{"formula": "TiSi3C4", "sg": "P3m1", "case": "[11-20] axis strained uniaxially by -3%", "xc": "GFN1-xTB (tight binding)", "m_e* [mₑ]": 1.43}
{"formula": "geikielite (magnesium titanate)", "sg": "R-3", "case": "(0001) in-plane biaxial strain of +2%, no out-of-plane cell relaxation", "xc": "DFT-PBE", "remark": "doubtful", "m_e* [mₑ]": 3.42}
{"formula": "Ba2SrTi3O9", "sg": "Cmmm", "case": "+0.8% uniaxial strain along [100]", "xc": "DFT-r2SCAN", "remark": "doubtful: the result may have an error that comes from the set-up or the analysis", "m_e* [mₑ]": 0.64}
{"formula": "Hf2Se3S", "case": "sheet, +1.6% uniaxial strain along a shortest lattice vector, other dimensions held", "xc": "DFT-PBEsol", "m_e* [mₑ]": 0.32}
{"formula": "AlGaZn3O6", "sg": "R3m", "case": "[0001] axis strained uniaxially by -1.5%", "xc": "DFT-PBE", "m_e* [mₑ]": 0.24}
{"formula": "ZrHfSr2O6", "sg": "P21/c", "case": "(001) plane strained biaxially by +1.6%", "xc": "DFT-PBE", "m_e* [mₑ]": 0.66}
{"formula": "ZnCdF4", "case": "sheet", "xc": "PW91", "m_e* [mₑ]": 0.56}
{"formula": "Cd4Mg2S3Se3", "sg": "P3m1", "case": "pressure: 8 GPa", "xc": "WC", "m_e* [mₑ]": 0.14}
{"formula": "rock-salt BaSe", "sg": "Fm-3m", "case": "at 0.5 GPa", "xc": "DFT-PBE", "m_e* [mₑ]": 0.40}
{"formula": "TaBiSn2O6", "sg": "Pmm2", "xc": "rev-vdW-DF2", "m_e* [mₑ]": 0.60}
{"formula": "Ge3Si13", "sg": "Cm", "case": "(001) plane strained biaxially by +0.8%", "xc": "DFT-PBEsol", "m_e* [mₑ]": 0.26}
{"formula": "Mn2SeSO8", "sg": "Amm2", "case": "(001) plane strained biaxially by +2%", "xc": "DFT-PBE", "remark": "doubtful", "m_e* [mₑ]": 1.39}
{"formula": "In5PAs4", "sg": "I-4m2", "xc": "LAK", "m_e* [mₑ]": 0.03}
{"formula": "AgInSeS", "sg": "I212121", "case": "on the lattice of AgGaSeS", "xc": "DFT-PBEsol", "remark": "doubtful: the gap is so narrow that the bands may be inverted", "m_e* [mₑ]": 0.06}
{"formula": "TiZrBa2O6", "sg": "P4/mmm", "case": "[110] axis strained uniaxially by +3%", "xc": "optB88-vdW", "remark": "doubtful", "m_e* [mₑ]": 0.71}
{"formula": "TiZrHfPb3O9", "sg": "P3m1", "case": "(0001) in-plane biaxial strain of +2%, no out-of-plane cell relaxation", "xc": "DFT-PBEsol", "remark": "doubtful", "m_e* [mₑ]": 0.58}
{"formula": "HfSiC2", "sg": "P63mc", "xc": "PBE+SOC", "m_e* [mₑ]": 0.55}
{"formula": "Zn4SeTe3", "sg": "I-42m", "xc": "DFT-r2SCAN", "m_e* [mₑ]": 0.12}
{"formula": "Ba3ZrHf2O9", "sg": "P4/mmm", "case": "-1.5% uniaxial strain along [001]", "xc": "DFT (LDA)", "m_e* [mₑ]": 0.49}
{"formula": "KYS2", "sg": "R-3m", "case": "+0.5% uniaxial strain along [11-20]", "xc": "DFT-r2SCAN", "remark": "doubtful", "m_e* [mₑ]": 0.58}
{"formula": "Zn4S2SeTe", "sg": "P3m1", "xc": "DFT-PBEsol", "remark": "doubtful: the gap is so narrow that the bands may be inverted", "m_e* [mₑ]": 0.12}
{"formula": "HfO2", "sg": "P42/nmc", "case": "-3.6% biaxial strain in the (100) plane, other dimensions held", "xc": "DFT-PBEsol", "m_e* [mₑ]": 0.78}
{"formula": "ZnMg3O4", "sg": "P3m1", "case": "(11-20) plane strained biaxially by +1.5%", "xc": "PBE+D4", "m_e* [mₑ]": 0.31}
{"formula": "Y2La2N3F3", "sg": "Pm", "case": "[001] axis strained uniaxially by +1.6%", "xc": "DFT-PBE", "m_e* [mₑ]": 0.59}
{"formula": "Cu2GaAlO4", "sg": "P2/m", "case": "at 5 GPa", "xc": "PBE+D3", "m_e* [mₑ]": 0.54}
{"formula": "gallium niobate", "sg": "Cmmm", "xc": "DFT-PBEsol", "m_e* [mₑ]": 0.60}
{"formula": "MoWSe2Te2", "sg": "P3m1", "xc": "optB88-vdW", "remark": "doubtful", "m_e* [mₑ]": 0.59}
{"formula": "ZrLiKN2", "sg": "P-4m2", "xc": "DFT-PBE", "m_e* [mₑ]": 0.61}
{"formula": "ZnSe", "sg": "R3m", "case": "+1.5% biaxial strain in the (0001) plane", "expt.": "unstrained ZnSe (F-43m): electron mass = 0.16 m_e (298 K, density-of-states)", "xc": "DFT-PBEsol", "m_e* [mₑ]": 0.09}
{"formula": "Sr2HfTiO6", "sg": "Pmm2", "xc": "DFT-PBEsol", "m_e* [mₑ]": 1.48}
{"formula": "YGa3N4", "sg": "Amm2", "xc": "revTPSS", "m_e* [mₑ]": 0.13}
{"formula": "Al7PAs5Sb", "sg": "Cm", "case": "at the lattice parameters of Ga7PAs5Sb", "xc": "DFT-PBEsol", "remark": "doubtful: the gap is so narrow that the bands may be inverted", "m_e* [mₑ]": 0.32}